Simulation summary

r2SCAN with HSE06's shift gives amorphous (SiO₂)₀.₈₀₂(B₂O₃)₀.₁₃(ZrO₂)₀.₀₆₈ (remark: a learned potential made the glass) a calculated Tauc optical gap of 6.241 eV and a refractive index at 633 nm of 1.504. r2SCAN with HSE06's shift predicts that amorphous Ge₄₄As₂₀Te₃₆ (at.%) (remark: a learned potential made the glass; this method failed a lab check: Tauc gap, between like materials) has a calculated Tauc optical gap of 0.438 eV. r2SCAN with HSE06's shift gives amorphous Sn₁₅Si₄₆Te₃₉ (at.%) (remark: a learned potential made the glass; this method failed a lab check: Tauc gap, between like materials) a calculated Tauc optical gap of 0.820 eV. r2SCAN with HSE06's shift predicts that amorphous (SnO₂)₀.₇₆₃(Al₂O₃)₀.₁₅₆(WO₃)₀.₀₈₁ (remark: a learned potential made the glass) has a calculated Tauc optical gap of 3.129 eV and a refractive index at 633 nm of 1.974. r2SCAN with HSE06's shift gives amorphous Ta74Al26 oxide (remark: a learned potential made the glass) a calculated Tauc optical gap of 4.704 eV and a refractive index at 633 nm of 1.986. r2SCAN with HSE06's shift gives amorphous Hf44Si35Ti21 oxide (remark: a learned potential made the glass) a calculated Tauc optical gap of 4.450 eV and a refractive index at 633 nm of 1.913. r2SCAN with HSE06's shift gives amorphous Sn47Ga25Zn23In5 oxide (remark: a learned potential made the glass) a calculated Tauc optical gap of 2.373 eV and a refractive index at 633 nm of 2.030. r2SCAN with HSE06's shift gives amorphous Si55Ca30Mg15 oxide (remark: a learned potential made the glass) a calculated Tauc optical gap of 6.284 eV and a refractive index at 633 nm of 1.612. r2SCAN with HSE06's shift predicts that amorphous Si74Mg19B7 oxide (remark: a learned potential made the glass) has a calculated Tauc optical gap of 6.679 eV and a refractive index at 633 nm of 1.484. r2SCAN with HSE06's shift predicts that amorphous Ge₃₁Te₂₉S₄₀ (at.%) (remark: a learned potential made the glass; this method failed a lab check: Tauc gap, between like materials) has a calculated Tauc optical gap of 0.893 eV. r2SCAN with HSE06's shift predicts that amorphous Hf46Al29Sc13Si12 oxide (remark: a learned potential made the glass) has a calculated Tauc optical gap of 5.782 eV and a refractive index at 633 nm of 1.908. r2SCAN with HSE06's shift predicts that amorphous (HfO₂)₀.₇₈(Ta₂O₅)₀.₂₂ (remark: a learned potential made the glass) has a calculated Tauc optical gap of 4.735 eV and a refractive index at 633 nm of 2.134. r2SCAN with HSE06's shift gives amorphous (HfO₂)₀.₅₄(ZrO₂)₀.₂₅₄(SiO₂)₀.₁₄₈(Ta₂O₅)₀.₀₅₈ (remark: a learned potential made the glass) a calculated Tauc optical gap of 5.256 eV and a refractive index at 633 nm of 2.038. r2SCAN with HSE06's shift predicts that amorphous Ta₂O₅–Nb₂O₅ (91 mol% Ta₂O₅, 9 mol% Nb₂O₅) (remark: a learned potential made the glass) has a calculated Tauc optical gap of 4.567 eV and a refractive index at 633 nm of 2.104. r2SCAN with HSE06's shift gives amorphous B₀.₄₅Si₀.₃₂Zr₀.₂₃O₁.₂₉₁N₀.₃₂₃ (remark: a learned potential made the glass) a calculated Tauc optical gap of 4.541 eV and a refractive index at 633 nm of 1.784. r2SCAN with HSE06's shift predicts that amorphous Ta64Ti26Zr10 oxide (remark: a learned potential made the glass) has a calculated Tauc optical gap of 4.438 eV and a refractive index at 633 nm of 2.225.